Calculated properties

formula	case	functional	remark	average distance from the Mg adatom to its bonded host neighbors [Å]
clean (110) face of GaSb	reaction Mg (adatom) + Ga (top layer) → Mg (top layer) + Ga (adatom) (incorporation of an adatom), 1.58 nm² surface cell	r2SCAN+rVV10	includes a rearrangement of the surface	3.10